| Compound | Theory | E_CBM − E_pin for n-type doping [eV] | p-type pinning energy relative to the VBM [eV] |
|---|---|---|---|
| wurtzite-stannite copper cadmium germanium selenide | the study of doping limits (r²SCAN+rVV10, against HSE06's band edges) | 0.33 | 0.07 |